Within r2SCAN, the (11-20) surface of Ni2SnSb in P-6m2 (9.8 Å film) is found to have a surface formation energy of 1.25 J/m2.

Within r2SCAN, the (001) surface of FeSeS in P213 (8.3 Å film) is found to have a surface formation energy of 1.03 J/m2.

The (11-20) surface of YNiCuZn in R3m (4.1 Å film) was studied in r2SCAN, where its surface formation energy equals 1.43 J/m2.

Within PBEsol, the (100) face of Ca2PSb2Sc2 in I4/mmm, no. 139 (7.2 Å film) is found to have a surface formation energy of 0.74 J/m2.

Within PBEsol, the (110) surface of AgBi2F8 in C2/m (3.5 Å film) is found to have a surface formation energy of 0.22 J/m2.

The (10-10) face of MoSiV in P-62m, no. 189 (23.0 Å film) was studied in BEEF-vdW (remark: doubtful: it includes the strain energy of another functional's geometry), where its surface formation energy equals 2.60 J/m2.

The (11-20) face of lithium niobite in R3m, no. 160 (8.7 Å film) was studied in r2SCAN, where its surface formation energy equals 2.42 J/m2.

The (001) surface of Cu2ZrS3 in C2/m (19.2 Å film) was studied in PET-MAD-S 1.6 (machine-learned potential), where its surface formation energy equals 0.45 J/m2.

Within r2SCAN, the (100) face of AsSc3Te in P21/m, no. 11 (12.8 Å film) is found to have a surface formation energy of 0.97 J/m2.

Within HSE06, the (110) face of RuTa4W in P4/mmm, no. 123 (4.5 Å film) (remark: doubtful: it includes the strain energy of another functional's geometry) is found to have a surface formation energy of 3.02 J/m2.

The (11-20) face of Cl6InLi2Rb in R-3, no. 148 (9.6 Å film) was studied in vdW-DF-C09 (remark: doubtful: it includes the strain energy of another functional's geometry), where its surface formation energy equals 0.38 J/m2.

The (010) face of ordered Zr0.6Ti0.4N in Immm, no. 71 (6.7 Å film) was studied in PET-MAD-S 1.6 (machine-learned potential), where its surface formation energy equals 1.34 J/m2.

Within MACE-MPA-0 (machine-learned potential), the (110) surface of SnCdSe2 in P4/mmm (11.6 Å film) is found to have a surface formation energy of 0.15 J/m2.

The (110) face of AlIrMgZr in F-43m, no. 216 (11.3 Å film) was studied in LDA (VWN) (remark: doubtful: it includes the strain energy of another functional's geometry), where its surface formation energy equals 1.88 J/m2.

Within SevenNet-0 (machine-learned potential), the (11-20) face of InMgN2Ti4 in P-6m2, no. 187 (6.1 Å film) is found to have a surface formation energy of 1.61 J/m2.

The (110) face of AlMnV4 in P4/mmm, no. 123 (6.3 Å film) was studied in PET-OMat-S (machine-learned potential), where its surface formation energy equals 2.48 J/m2.

The (110) face of aluminium niobate in I41md, no. 109 (9.1 Å film) was studied in r²SCAN+D3(BJ), where its surface formation energy equals 1.30 J/m2.

Within r2SCAN, the (110) face of MoNbV2 in P4/mmm, no. 123 (6.5 Å film) is found to have a surface formation energy of 2.61 J/m2.

The (110) face of As3GaIn2 in C2221, no. 20 (5.7 Å film) was studied in MACE-MPA-0 (machine-learned potential), where its surface formation energy equals 0.53 J/m2.

Within PET-OMat-S (machine-learned potential), the (010) face of Ge2N4Si in P21/m, no. 11 (6.0 Å film) is found to have a surface formation energy of 2.08 J/m2.

The (110) face of Mg2ScZn in P4mm, no. 99 (4.4 Å film) was studied in r2SCAN, where its surface formation energy equals 0.95 J/m2.

The (101) face of BiTi3 in I4/mcm, no. 140 (11.8 Å film) was studied in r2SCAN, where its surface formation energy equals 1.38 J/m2.

Within r²SCAN+SOC, the (001) face of Al6Ta in I4/mmm, no. 139 (14.3 Å film) is found to have a surface formation energy of 1.25 J/m2.

Within PBEsol, the (001) face of AuCrPd3 in C2/c, no. 15 (9.0 Å film) (remark: not the ground state) is found to have a surface formation energy of 1.53 J/m2.